When Pd3Cu4Ag (space group Im-3m) is calculated with r2SCAN, the Cu d-band centre (occupied states only) is -2.15 eV.